DFT-PBEsol run on Ga diffusion along the (10-12)[1-210] symmetric tilt grain boundary in hcp Ru (remark: the same calculation in r2SCAN missed its lab check) finished: segregation energy referenced to the solute's lowest-energy site in bulk Ru (negative values favor segregation) = -0.66 eV